| crystal | space group | case | measured | theory | remark | formation energy [eV/atom] |
|---|---|---|---|---|---|---|
| monoclinic Cd2PbSeTe2 | Cm, no. 8 | - | - | LDA | doubtful: it includes the strain energy of another functional's geometry | -0.28 |
| monoclinic ZnAs2 | - | - | formation enthalpy = -41.8 kJ/mol (single crystal, 298.15 K) | r2SCAN | - | -0.23 |
| LaYSc2Zn2In2 | P-4m2 | - | - | HSE06 | - | -0.40 |
| orthorhombic PdRb2F3Cl | Amm2, no. 38 | - | - | r2SCAN | - | -2.20 |
| D019 WIr3 | P63/mmc | - | - | TM | doubtful: it includes the strain energy of another functional's geometry | -0.34 |
| monoclinic Ga3SiCN3 | Pm, no. 6 | - | - | r2SCAN | - | -0.63 |
| tetragonal ZnPd4Sr2Si3 | P-4m2, no. 115 | - | - | TM | doubtful: it includes the strain energy of another functional's geometry | -0.67 |
| orthorhombic CdZn2CuTiMg2Si2 | Amm2, no. 38 | - | - | PET-MAD-S 1.6 (machine-learned potential) | - | -0.15 |
| orthorhombic InAuTe2 | Pccm, no. 49 | atomically thin sheet, 1 layer | - | PBEsol+D4 | - | 0.08 |
| Sc3SiC | Pm-3m | - | - | SevenNet-l3i5 (machine-learned potential) | - | -0.73 |
| monoclinic Al3Ni2Ru3Ti2 | C2/m, no. 12 | - | - | HSE06 | doubtful: it includes the strain energy of another functional's geometry | -0.85 |
| monoclinic Sc10BC | C2/m, no. 12 | - | - | PET-MAD-S 1.6 (machine-learned potential) | - | -0.12 |
| monoclinic PtSnSSe3 | Cm, no. 8 | atomically thin sheet, 1 layer | - | LDA | doubtful: it includes the strain energy of another functional's geometry | -0.37 |
| cotunnite-type ZrO2 | Pnma | - | ZrO2 (phase not stated): formation enthalpy = -1100.6 kJ/mol (298 K) | rMS-RPBEl | doubtful: it includes the strain energy of another functional's geometry | -3.19 |
| orthorhombic PdRb2P2 | Cmcm, no. 63 | - | - | MACE-MPA-0 (machine-learned potential) | - | -0.53 |
| monoclinic SnPb2CaTe2S2 | P2/m, no. 10 | - | - | PBEsol | doubtful: the cell's symmetry or starting geometry may have kept it from a lower structure | -0.71 |